Simulation summary

Q: What does r2SCAN give for κ-Zr<sub>9</sub>Mo<sub>4</sub>B?
A: The shear modulus is 48 GPa and the Young's modulus is 128 GPa.

Q: What does r2SCAN give for SrGa<sub>2</sub>N<sub>2</sub> (R-3m)?
A: The shear modulus is 87 GPa and the Young's modulus is 210 GPa.

Q: What does r2SCAN give for Zn<sub>2</sub>WO<sub>4</sub> (Imm2)?
A: The shear modulus is 66 GPa and the Young's modulus is 176 GPa.

Q: What does r2SCAN give for Er<sub>4</sub>GaS<sub>2</sub> (Cmcm)?
A: The shear modulus is 43 GPa and the Young's modulus is 110 GPa.

Task: estimate the PBEsol result for Ti<sub>3</sub>N<sub>2</sub> (R-3c).
Answer: shear modulus 148 GPa and Young's modulus 370 GPa

Q: What does r2SCAN give for Zn3BeSe4 (R3m)?
A: The shear modulus is 33 GPa and the Young's modulus is 86 GPa.

Task: estimate the r2SCAN+rVV10 result for Hf<sub>2</sub>Zn (I4/mmm).
Answer: shear modulus 67 GPa and Young's modulus 170 GPa

Task: estimate the r2SCAN result for SrRh<sub>2</sub>B<sub>2</sub> (Fddd).
Answer: shear modulus 63 GPa and Young's modulus 166 GPa